Computed values

V_O near the a-Al₂O₃/bixbyite-In₂O₃(001) interface, distance to interface 2 = 1.9 Å, in a-Al₂O₃, Al coordination number 3 by HSE06 hybrid DFT (remark: one site in one model; shallow levels aren't counted; a lower structure may be missing) => stable charge across the gap of bixbyite In2O3 2 e